Task: estimate the r2SCAN, against HSE06's band edges result for germanium on the arsenic site in orthorhombic BiAsO₃ (Pna2₁).
Answer: donor CTL below the CB minimum 2.03 eV, acceptor energy level EA measured from the top of the valence band 2.01 eV and depth of the defect's deepest level from the nearer band edge 2.01 eV

Task: estimate the RPBE result for the tetragonal intermetallic Mg₁₄InPb (101) surface (P4/mmm).
Answer: DFT-RPBE OH adsorption energy -1.53 eV, DFT (RPBE) adsorption energy for Cl* -1.73 eV and energy of adsorption of Cl minus that of OH using the Hammer–Hansen–Nørskov revised PBE (RPBE) functional -0.20 eV

Task: estimate the r²SCAN result for the orthorhombic intermetallic Cu₇Ag (014) surface (Pmmm).
Answer: work function φ 4.78 eV

Task: estimate the r²SCAN result for monoclinic RaSiO₃ (C2/c).
Answer: cell volume per atom 18.3 A^3/atom

Task: estimate the r²SCAN result for hexagonal vanadium tungsten carbide VW₂C₃ (P6₃/mmc).
Answer: maximum atomic magnetic moment μ_max 0.63 μB, μ_0M_s 0.00 T, magnitude of the spin polarisation of the Fermi-level density of states 0.00 % and lowest energy among non-FM spin configurations, referenced to FM -6 meV per magnetic atom

Task: estimate the r²SCAN result for ScHf2PtGeSi (Cmcm).
Answer: formation energy -0.94 eV/atom

Task: estimate the r²SCAN result for monoclinic Mg₂PN₃ (Cc).
Answer: modulus of elasticity in shear 85 GPa and modulus of elasticity in tension 216 GPa

Q: What does r2SCAN+rVV10 give for rhombohedral Y₈HfN₈F₂ (R3̄m)?
A: The magnetic moment per atom is 0.00 μB/atom.

Task: estimate the RPA, on RPBE's structures result for the (111) surface of ScHfNb2C4 (P2/m) (sites: 2).
Answer: CO adsorption energy (RPA) -0.54 eV

Q: What does r²SCAN give for Zr15GeO32 (P1)?
A: The modulus of elasticity in shear is 86 GPa and the modulus of elasticity in tension is 227 GPa.

Q: What does r²SCAN give for the (110) surface of FeCo2Si3 (P212121)?
A: The work function φ is 5.10 eV.

Task: estimate the r2SCAN+rVV10 result for tetragonal CdAl₂GeAs₄ (I4̄).
Answer: volumetric mass density 4.71 g/cm³, E_hull (compound itself excluded from the hull) 31 meV per atom and energy of cohesion 3.48 eV/atom

Q: What does r²SCAN give for monoclinic Au₈Ge₇P₉ (Pc)?
A: The volumetric mass density is 8.21 g/cm³, the energy of cohesion is 3.68 eV/atom and the density of states at the Fermi level is 0.123 per eV per atom.

Q: What does r²SCAN give for interstitial He in Zr4AlBi2N2 (P63/mmc)?
A: The Eb of one added He atom is -0.34 eV, the relaxation volume Ω_rel of an interstitial helium atom is 145.1 Å³ and the He-induced change in net cell magnetic moment (one atom added) is 0.00 μB.

Task: estimate the r²SCAN result for rhombohedral ReSi₁₅N₃₂ (R3̄).
Answer: B0 344 GPa

Q: What does r²SCAN give for the orthorhombic ruthenium niobium oxide Ru₂Nb₃O₁₀ (110) surface (Pna2₁)?
A: The work function φ is 5.15 eV.